First-principles data

When the reaction Ir(MeCp)(chd)* → Ir(chd)* + (MeCp)* on Ir(211) precovered with 7.7 NH per nm² (1.82 nm² cell, chd: 1,3-cyclohexadiene) is calculated with rev-vdW-DF2 (remark: this method missed its lab check on clean surfaces' barriers; an adsorbate's ring lies on the surface, and has nearly left its metal; the barrier may be far too high, as the path may not begin at the reactant's lowest pose), the activation barrier relative to the adsorbed reactant is 0.66 eV.
When the H-elimination step cyclo[CH2CH2CH2CH2CH2CH2CH2CH]* → cyclo[CH2CH2CH2CH2CH2CH2CHCH]* + H* on an Rh(100) slab is calculated with optB88-vdW//rev-vdW-DF2 (remark: the same calculation in rev-vdW-DF2 missed its lab check), the activation barrier relative to the adsorbed reactant is 0.26 eV.
When H2O(ads) → OH(ads) + H(ads) on Mo(321) at a CO precoverage of 9.0 nm⁻² (supercell area of 1.11 nm²) is calculated with optB88-vdW//rev-vdW-DF2 (remark: the same calculation in rev-vdW-DF2 missed its lab check on clean surfaces' barriers; the layer rearranges into a higher form than its reference, and a lower one may exist; the layer has a lower arrangement that the search missed; the search may have missed a lower arrangement of the layer), the activation barrier relative to the adsorbed reactant is 1.10 eV.
We ran RPBE//rev-vdW-DF2 on the reaction BH3* → BH2* + H* on Ru(0001) precovered with 1.3 hfac per nm² (1.59 nm² cell, hfac: hexafluoroacetylacetonate) and found that its activation barrier relative to the adsorbed reactant is 0.34 eV and its reverse barrier referenced to the products adsorbed separately is 0.19 eV.
When the reaction Ru(acac)(CO)* → Ru(acac)* + CO* on Al/Ru-terminated RuAl(110) (acac: acetylacetonate) is calculated with optB88-vdW//rev-vdW-DF2 (remark: the same calculation in rev-vdW-DF2 missed its lab check), the activation barrier relative to the adsorbed reactant is 0.50 eV.
When splitting of CH2CNCCH* into CHCN* + CH2C* on the mixed cobalt/silicon-terminated CoSi2(110) surface is calculated with rev-vdW-DF2 (remark: this method missed its lab check; the barrier may be far too high, as the path may not begin at the reactant's lowest pose), the activation barrier relative to the adsorbed reactant is 1.58 eV and the transition-state energy referenced to the vapour-phase reactant is -2.55 eV.